First-principles data

Ba2Pb2Cu2TaO8Cl in P4/mmm by r2SCAN shifted to the HSE06 gap -> refractive index at long wavelengths 2.25, electronic permittivity 5.07, refractive index at 589 nm 2.41, birefringence at long wavelengths 0.213, birefringence at 589 nm 0.345, onset of direct absorption at 1 per μm 2.60 eV
Zn2NiWO6 in P21/c by r2SCAN+U -> electron mass (at 2° from a) 1.5 m_e, electron mass (along b) 2.2 m_e, electron mass (at 2° from the normal to the ab plane) 2.4 m_e